Au2Cu4Pt3 (No. 12) / rev-vdW-DF2 (remark: doubtful: it includes the strain energy of another functional's geometry) / ΔE_f -0.07 eV atom⁻¹
MgBeSn2As4 (I-4) / mBEEF / ΔE_f -0.31 eV atom⁻¹
Al3In3Se2Te4 (No. 8) / rev-vdW-DF2 / ΔE_f -0.39 eV atom⁻¹
distrontium stannate (Sr2SnO4) (No. 70) / r²SCAN / ΔE_f -2.56 eV atom⁻¹
Ag3TiZn12 (No. 123) / HSE / ΔE_f -0.06 eV atom⁻¹
Ba2MgSr8 (No. 12) / PET-MAD-S 1.6 (machine-learned potential) / ΔE_f 0.02 eV atom⁻¹
Hf3Au2CuAl3 (P-62m) / r²SCAN+SOC (remark: doubtful: it includes the strain energy of another functional's geometry) / ΔE_f -0.59 eV atom⁻¹
Ca2Ge4Pd3Rh (No. 115) / HSE / ΔE_f -0.80 eV atom⁻¹
BRh3Sn (No. 140) / GGA-PBEsol / ΔE_f -0.45 eV atom⁻¹
AgAs2CuGa4Te4 (No. 21) / vdW-DF2 / ΔE_f -0.26 eV atom⁻¹
Li2Pb2S3 (No. 12) / LAK (remark: doubtful: it includes the strain energy of another functional's geometry) / ΔE_f -1.08 eV atom⁻¹
IrPt3Sb8 (R-3) / GGA-PBEsol / ΔE_f -0.44 eV atom⁻¹
Cd2GaLiS3Se (No. 8) / r²SCAN-L / ΔE_f -0.94 eV atom⁻¹
Fr2Te3 (No. 36) / rMS-RPBEl (remark: doubtful: it includes the strain energy of another functional's geometry) / ΔE_f -0.75 eV atom⁻¹
Ir2NiV3 (No. 12) / GGA-PBEsol / ΔE_f -0.43 eV atom⁻¹
titanium(II) selenide (TiSe) (No. 62) / DFT-LDA (remark: doubtful: it includes the strain energy of another functional's geometry) / ΔE_f -1.24 eV atom⁻¹ [lab value: TiSe (phase not stated): formation enthalpy -222 kJ/mol (298.15 K, provisional value, uncertainty 42 kJ/mol, phase homogeneity range uncertain, calorimetry)]